Calculated properties

hexagonal Bi1 Cl1 Te1 (P63mc) / r²SCAN with spin-orbit coupling / r²SCAN spin-splitting energy ΔE at the VBM 164 meV / valence-band-edge Rashba constant calculated with r²SCAN 1.96 eV Å / single-axis spin fraction at the valence band edge in r²SCAN 50 % / overall proportion of VBM spin polarization along one axis from r2SCAN 50 % / conduction-band-edge spin splitting calculated with r²SCAN 99 meV
rhombohedral In2 Mg1 Te4 (R-3m) / r²SCAN with spin-orbit coupling / r²SCAN spin-splitting energy ΔE at the VBM 0.000 meV / valence-band-edge Rashba constant calculated with r²SCAN 0.00 eV Å / conduction-band-edge spin splitting calculated with r²SCAN 0.000 meV / CBM Rashba splitting parameter calculated with r²SCAN 0.00 eV Å / valley splitting Δv of the valence band edge at the r²SCAN level 0.000 meV
rhombohedral Bi1 Si1 Te3 (R-3) / r²SCAN with spin-orbit coupling / r²SCAN spin-splitting energy ΔE at the VBM 0.000 meV / valence-band-edge Rashba constant calculated with r²SCAN 0.00 eV Å / conduction-band-edge spin splitting calculated with r²SCAN 0.000 meV / CBM Rashba splitting parameter calculated with r²SCAN 0.00 eV Å / valley splitting Δv of the valence band edge at the r²SCAN level 0.000 meV
orthorhombic Ir1 P1 Se1 (Pca21) / r²SCAN with spin-orbit coupling / r²SCAN spin-splitting energy ΔE at the VBM 99 meV / valence-band-edge Rashba constant calculated with r²SCAN 1.41 eV Å / single-axis spin fraction at the valence band edge in r²SCAN 100 % / overall proportion of VBM spin polarization along one axis from r2SCAN 100 % / conduction-band-edge spin splitting calculated with r²SCAN 6 meV